Simulation summary

1. Y3Ga5 (Pnma): r2SCAN avg. Bader charge (Y) 1.56 e, avg. Bader charge (Ga) -0.94 e
2. monoclinic PuLa$_2$Rb$_3$O$_6$ (#12): r2SCAN shifted to the HSE06 gap refractive index extrapolated to infinite wavelength 1.90, optical dielectric constant 3.62, refractive index n (λ = 589 nm) 1.97, birefringence Δn at long wavelengths 0.116, optical anisotropy Δn (589 nm) 0.145, photon energy at which the direct absorption coefficient reaches 1 μm⁻¹ 2.54 eV
3. Cu2PuBr6 (P21/c): r2SCAN+U+rVV10 average atomic basin volume of copper from Bader analysis 15.3 Å^3, average atomic basin volume of plutonium from Bader analysis 19.2 Å^3, average atomic basin volume of bromine from Bader analysis 33.8 Å^3
4. monoclinic Pd$_2$Y$_3$Ge$_4$ (#12): r2SCAN lightness in the CIE L*a*b* color space 74, CIELAB a* 3, CIELAB b* (+ yellow, − blue) 9, metric chroma C*$_{ab}$ 10
5. monoclinic Ta$_2$MnS$_6$ (#12): r2SCAN+rVV10 stiffness coefficient c$_{44}$ 41.1 GPa, stiffness coefficient c$_{55}$ 15.9 GPa, stiffness coefficient c$_{66}$ 11.5 GPa, stiffness coefficient c$_{15}$ 3.6 GPa, stiffness coefficient c$_{25}$ 2.3 GPa, stiffness coefficient c$_{35}$ 18.3 GPa
6. orthorhombic Fe$_2$MgLa$_6$ (#71): r2SCAN resistivity–mean free path product along the worst axis 42.3 ×10⁻¹⁶ Ω m², transport spin polarization 14 %
7. monoclinic silver zinc phosphate (AgZnPO$_4$) (#14): r2SCAN avg. Bader charge (Ag) 0.71 e, avg. Bader charge (Zn) 1.41 e, avg. Bader charge (P) 3.87 e, avg. Bader charge (O) -1.50 e
8. monoclinic Bi$_5$In$_7$ (#8): r2SCAN+rVV10 plasma frequency ω$_p$ 4.53 eV, root-mean-square Fermi velocity 7.29 ×10⁵ m/s, product of resistivity and mean free path 18.9 ×10⁻¹⁶ Ω m², minimum plasma energy ħω_p 3.67 eV, largest principal value of ω$_p$ 5.65 eV, electrical resistivity times electron mean free path (ρ·λ) for transport along the best axis 12.8 ×10⁻¹⁶ Ω m²